DFT results

Compound	Symmetry	Case	Method	Result
Cs2AuH5	I4mm, no. 107	biaxial ε_∥ = -1%, (001) plane	r2SCAN meta-GGA	effective mass of electrons 0.75 m₀
Nb5Ru	P4/mmm, no. 123	biaxial ε_∥ = -1%, (001) plane	GGA-PBEsol	calculated energy band gap 0.00 eV
Sr2Pd4As3	I-4m2, no. 119	under 6 GPa	r2SCAN meta-GGA	mean density of states in a window of roughly ±0.2 eV centred on E_F 0.408 states/eV per atom
ordered Hf2.5Ti0.5CN2	C2/m, no. 12	biaxial ε_∥ = +1.5%, (001) plane	PET-MAD-S 1.6 (machine-learned potential)	volume per atom 11.9 A^3/atom